Calculations on CdIn2SiN4 (I-42m) (at 10 GPa) with DD-RSH-CAM yield a theoretical band gap of 2.05 eV.

With PBEsol, we obtain for AsLaRu2Si (I4mm, tetragonal) (under an applied pressure of 2 GPa) (remark: without LO-TO splitting) a highest zone-center phonon of 384 cm-1.

Calculations on CGeSiSn (Cc, monoclinic) (under an applied pressure of 10 GPa) with HISS yield a theoretical band gap of 0.68 eV.

With revTPSS, we obtain for GeO8TiZr2 (Imm2, orthorhombic) (remark: doubtful: it includes the strain energy of another functional's geometry) a formation energy of -2.83 eV/atom.

Calculations on Y2AlN3 (Immm) (+2.4% biaxial strain in the (010) plane, other dimensions held) with optB86b-vdW yield a theoretical smallest direct gap of 1.254 eV.

Calculations on AsCdSb (P3m1, trigonal) with r2SCAN yield a density of 6.852 g/cm³, a mean distance to the nearest neighbour of 2.836 Å, a lattice constant a of 3.987 Å, a lattice constant c of 5.440 Å and a mean distance from the Cd site to its 6 nearest neighbours of 3.001 Å.

Calculations on PtSSnTe3 (P3m1, trigonal) (uniaxial [11-20] strain of +1%, laterally clamped) with r2SCAN+D3(BJ) (remark: without LO-TO splitting) yield a highest zone-center phonon of 248 cm-1.

Calculations on Pt3Zn (I4/mmm, tetragonal) with r2SCAN+SOC yield a theoretical band gap of 0.00 eV.

Calculations on BaCl4Sr (P4/mmm, tetragonal) (1/1 superlattice) with LDA (remark: doubtful) yield a hole mass (harmonic mean over directions) of 0.980 m_e.

With PET-OMat-S (machine-learned potential), we obtain for Be3Hg2S4Se (R3m, rhombohedral) a shear modulus (Hill average) of 24.58 GPa, a Young's modulus (Hill average) of 65.25 GPa, an elastic constant C11 of 83.30 GPa, an elastic constant C12 of 37.67 GPa, an elastic constant C13 of 47.81 GPa and an elastic constant C33 of 166.2 GPa.

Calculations on FeB-type titanium monosilicide (+1% equibiaxial strain in (001), other strain components zero) with r2SCAN yield a mean distance to the nearest neighbour of 2.488 Å, a shortest distance from Ti to its first shell of neighbours of 2.571 Å and a longest distance from Ti to its first shell of neighbours of 2.767 Å.

Calculations on O4WZr (Cmmm, orthorhombic) with HSE06 yield a theoretical band gap of 0.00 eV.

With MS0, we obtain for Zr3GeO8 (I-42m) (+2.25% shear strain between [001] and [110]) an energy relative to the unstrained cell of 0.540 meV/atom and a shear stress of 0.682 GPa.

With r2SCANh, we obtain for lithium disulfide (P-1, triclinic) (at the lattice parameters of LiSe) a theoretical smallest direct gap of 3.083 eV.

With TM, we obtain for Cd4MgS2Se3 (Imm2, orthorhombic) (-1.5% (001) biaxial strain) a theoretical band gap of 1.15 eV.

Calculations on In2GeS (R-3m) with LDA yield a density of states within about 0.2 eV of the Fermi level of 0.424 states/eV per atom and a mean Fermi velocity of 7.851 10⁵ m/s.

With PBEsol, we obtain for Ag2UO4 (I4/mmm) a lowest optical phonon at the zone centre (negative if imaginary) of 36.52 cm⁻¹.

Calculations on Sn2TeSe2S4 (C2) with r2SCAN+D3(BJ) yield a hole mass (harmonic mean over directions) of 0.849 m_e, a highest zone-centre vibration of the computed cell of 315.9 cm⁻¹ and an energy of mixing from Sn2TeS6 and Sn2TeSe6 in the P-31m structure of 3.244 meV/atom.

Calculations on C4Ge2HfTi (P3m1, trigonal) (at the lattice parameters of HfTiSi2C4) with DD-PBE0 yield a theoretical smallest direct gap of 1.685 eV.

With HSE06, we obtain for LaPdMnGe2 (I-4m2) (+2% biaxial strain in the (110) plane, other dimensions held) a magnetic moment of 0.90 μB/atom.

With WC, we obtain for PdRuZr2 (Fm-3m, cubic) a formation energy of -0.60 eV/atom.

With HSE06, we obtain for HfIn2MgO6 (R3, rhombohedral) (uniaxial strain ∥ [11-20]: -3%) (remark: without LO-TO splitting) a highest zone-center phonon of 685 cm-1.

With HSE06, we obtain for AlAs3In3Sb (Pmm2, orthorhombic) (at the lattice parameters of In3AlSbP3) (remark: without LO-TO splitting) a highest zone-center phonon of 370 cm-1.

Calculations on Ag4SSe7Si2Zn2 (P1, triclinic) with HSE06 yield a theoretical band gap of 2.17 eV.

With PET-OMAD-S (machine-learned potential), we obtain for PtSiZr (Pnma, orthorhombic) a bulk modulus of 178 GPa.

Calculations on HfRu4V3 (P4/mmm, tetragonal) with MACE-MPA-0 (machine-learned potential) yield a bulk modulus of 202 GPa.

With PBEsol, we obtain for CdHg4Se5 (I-4, tetragonal) a formation energy of -0.28 eV/atom.

With HSE03, we obtain for magnesium hexafluorosilicate (R-3, rhombohedral) an elastic constant C33 of 104.8 GPa, an elastic constant C44 of 45.89 GPa, a Poisson's ratio (Hill average) of 0.015, a longitudinal speed of sound in a polycrystal of 5.258 km/s, a transverse speed of sound in a polycrystal of 3.690 km/s and an elastic Debye temperature of 522.3 K.

Calculations on ZrCoAs (F-43m) (+2.4% biaxial strain in the (001) plane) with LDA yield an energy relative to the unstrained cell of 18.45 meV/atom and a mean in-plane stress, positive in tension of 7.700 GPa.

With HSE06, we obtain for PdPtZnZr (I-4m2, tetragonal) a theoretical band gap of 0.00 eV.

Calculations on titanium dioxide(B) (uniaxial strain ∥ [010]: +1%) with SCAN0 yield a theoretical band gap of 5.40 eV. In the lab, TiO2 (TiO2 (B), C2/m) shows a band gap of 3.0 eV (n-type).

Calculations on YPt2Cu (P4/mmm) with HISS yield a theoretical band gap of 0.00 eV.